Formula; System; Method; Remark; lg r at 400 °C (reaction frequency r per bond in s⁻¹, gas uptake equilibrated at 1 bar); lg r at 900 °C (reaction frequency r per bond in s⁻¹, gas uptake equilibrated at 1 bar)
amorphous phase of GeSe; reaction Ge-Ge + H2S → Ge-SH + H-Ge of one molecule with one Ge-Ge bond, selected typical bond: 2.72 Å, target Ge coordination: 2 Se and 1 Ge, leaving Ge coordination: 2 Se and 2 Ge, angles to the bond at the leaving atom: 114°, 115°, 127°; transition-state theory on r2SCAN+rVV10; "not checked against measurements; a learned potential made the glass; other bonds change too; includes a lasting rearrangement of the glass; no tunnelling or back reaction"; -4.2; -0.1
amorphous phase of TiSi2O6; reaction Si-O + NH3 → Si-NH2 + H-O of one molecule with one Si-O bond, one site selected for a low-lying product, d(Si–O) = 1.61 Å, ∠Si–O–Ti = 159°, attacked Si with 4 O neighbors, leaving O with 1 Si and 1 Ti; transition-state theory on r2SCAN+rVV10; "not checked against measurements; a learned potential made the glass; other bonds change too; the search is unsure in glasses with a metal; the highest of 3 saddles; rough, as the saddle's unstable mode wasn't resolved; includes a lasting rearrangement of the glass; no tunnelling or back reaction"; 4.3; 4.5